First-principles data

VW3 (Cmmm, No. 65) / PBEsol / volume 15.0 Å³ per atom
HfTaC2 (R-3m, No. 166) / PBEsol / volume 11.5 Å³ per atom
GaAlBN3 (P3m1, No. 156) / PBE / volume 9.5 Å³ per atom
NbOs2Al (Fm-3m, No. 225) / MACE-MPA-0 (machine-learned potential) / volume 15.0 Å³ per atom